First-principles data

surface obtained by adding 1.2 O atoms per nm² to bare W(110), recoil ejection of W from the surface, out-of-plane outward kick to W, recoil energy 11.45 eV, surface bonds 10 W-W and 1 W-O, 1.16 Å below the highest atom, 0.85 nm² cell, T 0 K, one MD run by r2SCAN molecular dynamics => kinetic energy of W along the surface normal at t = 15.86 fs 10.01 eV, kinetic energy of W along the surface normal at t = 33.25 fs 8.18 eV, kinetic energy of W along the surface normal at t = 51.25 fs 6.70 eV, kinetic energy of W along the surface normal at t = 69.25 fs 5.14 eV, kinetic energy of W along the surface normal at t = 93.25 fs 3.64 eV, kinetic energy of W along the surface normal at t = 120.25 fs 2.40 eV